Simulation summary

PBEsol predicts that a neutral Zn vacancy in AgZn2GaO4 (I-42m) (32-atom cell, from the pure elements) has a defect formation enthalpy ΔH_f of 4.40 eV. HSE06 predicts that orthorhombic InBiO₃(001) surface (Pnma, orthorhombic) (5.6 Å film) has a mean nearest-neighbour (NN) spacing of 2.088 angstrom, a film thickness (nucleus to nucleus) of 4.433 angstrom and a closest atom–atom distance of 2.049 angstrom. HSE06 predicts that tetragonal Ni₄YAs₂ (P4₂/mnm, tetragonal) has a mean density of states in a window of roughly ±0.4 eV centred on E_F of 0.506 states/eV per atom. r2SCAN gives In5AlAsP3Sb2 (Pm) a ΔE_mix vs. Pm In₅AlP₄Sb₂ and Pm In₅AlAs₄Sb₂ of -0.610 meV per atom. PBEsol gives orthorhombic Na₂KP(010) surface (Pmmn, orthorhombic) (6.4 Å film) a specific surface energy of 0.32 J m-2. r2SCAN gives rhombohedral InZn₂La₄ (R-3m, rhombohedral) a unit cell dimension a of 5.313 angstrom, a unit-cell parameter c of 25.64 angstrom, a crystallographic density D_x of 6.369 g/cm³, a mean nearest-neighbour (NN) spacing of 3.168 angstrom and a closest atom–atom distance of 3.136 angstrom. SOGGA predicts that hexagonal SnInSb (P6₃mc, hexagonal) has a mean density of states in a window of roughly ±0.2 eV centred on E_F of 0.425 states/eV per atom. HSE06 gives Sn_{In} (site 5 of 5) in monoclinic AlIn₅As₆ (Pm, monoclinic) (1 in 10) a calculated largest E_g near the Fermi energy of 0.387 eV and a calculated HOMO-LUMO energy gap ΔE_HL of 0.000 eV. HSE06 predicts that Hᵢ⁰ in monoclinic PtNiLa₂O₆ (C2/m, monoclinic) (30-atom cell) (remark: not the ground state) has a largest host-atom relaxation distance of 0.365 angstrom. r2SCAN+rVV10 gives Mn_{Ru} in monoclinic RuOsP₄ (P2/m, monoclinic) (1 in 8) a substitution energy of 0.94 eV. r2SCAN+D3(BJ)-ATM gives monoclinic Ag₂PtBa₄(110) surface (C2/m, monoclinic) (13.5 Å film) a workfunction of 2.36 eV. r2SCAN predicts that O substituting for N (site 1 of 7) in Ta3Nb4N7 (Amm2) (7.14% O) has a unit cell dimension a of 2.886 angstrom, a lattice parameter b of 2.947 angstrom, a unit-cell parameter c of 35.69 angstrom, a ⟨d_NN⟩ (dopant site, 6-fold coordination) of 2.241 angstrom and a volume change per atom of 0.128 %. WC gives orthorhombic Hg₃SSe₂ (Cmc2₁, orthorhombic) (remark: doubtful: it includes the strain energy of another functional's geometry) an E_form of -0.21 eV atom⁻¹. SCAN+rVV10 predicts that monoclinic Ta₅S₈ (C2/m, monoclinic) has a mean density of states in a window of roughly ±0.4 eV centred on E_F of 0.486 states/eV per atom. HSEsol predicts that Sc2BiSbTe6 (Pm) has a calculated bandgap of 1.02 eV. HSE06 gives rhombohedral Zn₂GeO₄ (R-3, rhombohedral) a calculated largest E_g near the Fermi energy of 4.066 eV and a calculated HOMO-LUMO energy gap ΔE_HL of 4.066 eV. In the lab, Zn2GeO4 (R-3) shows a band gap of 4.68 eV. SCAN+rVV10 gives Baᵢ⁰ in trigonal BiRhBaO₆ (P312, trigonal) (27-atom cell, from the pure elements) (remark: doubtful: it includes the strain energy of another functional's geometry) a defect formation enthalpy ΔH_f of -4.89 eV. PBEsol predicts that S_{Se}⁰ in monoclinic HgAg₂GeS₂Se₂ (C2, monoclinic) (32-atom cell, from the pure elements) has a defect formation enthalpy ΔH_f of -0.10 eV. rVV10 gives a neutral H interstitial in SnGe3Te4 (Pm) (32-atom cell, from the pure elements) a defect formation enthalpy ΔH_f of 1.01 eV. HSE06 predicts that tetragonal Ga₂AgNaSe₄ (I-4, tetragonal) has a harmonic mean of the directional hole effective masses of 0.450 m_e. MACE-MPA-0 (machine-learned potential) predicts that LaSc3Co4Ge2Si2 (I4mm) (remark: doubtful: it relaxed to a cell whose proportions differ from the given one's by over 8%) has a transverse elastic wave velocity in the polycrystal of 2.750 km/s and a Debye temperature (elastic) of 354.0 K. r2SCAN gives In_{Au} (8-fold site) in tetragonal Au₆Mg (P4/mmm, tetragonal) (1 in 24) a unit cell dimension a of 4.005 angstrom, a unit-cell parameter c of 8.236 angstrom, a ⟨d_NN⟩ (dopant site, 8-fold coordination) of 2.845 angstrom and a volume change per atom of 0.559 %. PBEsol+D3(BJ) predicts that a sheet of AgBSe2 (P-1) (1 layer) (remark: doubtful: it includes the strain energy of another functional's geometry) has an E_form of 0.21 eV atom⁻¹. HSE06 predicts that trigonal ZrAgKF₆ (P312, trigonal) has a calculated largest E_g near the Fermi energy of 5.465 eV and a calculated HOMO-LUMO energy gap ΔE_HL of 5.465 eV. r2SCAN predicts that Si substituting for Sb in Zr5GeSb3 (P63/mcm) (1 in 12) has a mean density of states in a window of roughly ±0.4 eV centred on E_F of 0.437 states/eV per atom. PBEsol predicts that tetragonal PdRh₄Mg₅ (P4/mmm, tetragonal) has a C33 of 179.0 GPa, a C44 of 78.05 GPa, a Poisson's ratio from the Hill-averaged bulk and shear moduli of 0.289, a longitudinal sound velocity v_l (polycrystalline) of 5.354 km/s, a transverse elastic wave velocity in the polycrystal of 2.916 km/s and a Debye temperature (elastic) of 394.3 K. HSE06 gives tetragonal Mo₄Sc₃(100) surface (I4/mmm, tetragonal) (6.3 Å film) a mean density of states in a window of roughly ±0.2 eV centred on E_F of 0.974 states/eV per atom. BLYP predicts that tetragonal Al₂Co₃Mo(101) surface (P4/mmm, tetragonal) (13.1 Å film) has a mean density of states in a window of roughly ±0.2 eV centred on E_F of 0.676 states/eV per atom. PBEsol predicts that monoclinic ordered Zn₀.₅Cd₀.₅O (Cm, monoclinic) (remark: doubtful: the gap is so narrow that the bands may be crossed or inverted) has a calculated bandgap of 0.03 eV. PBEsol gives Laᵢ⁰ in tetragonal CoRuLaB₂ (I-4m2, tetragonal) (25-atom cell) a mean density of states in a window of roughly ±0.4 eV centred on E_F of 0.463 states/eV per atom. r2SCAN gives tetragonal Ni₄Co₄Fe(001) surface (I4/mmm, tetragonal) (3.5 Å film) a calculated bandgap of 0.00 eV. HISS predicts that monoclinic MnCa₂SbO₆ (C2/m, monoclinic) (remark: not the ground state) has a calculated largest E_g near the Fermi energy of 3.487 eV, a calculated HOMO-LUMO energy gap ΔE_HL of 3.487 eV and a maximum site-projected spin moment of 3.499 μ_B.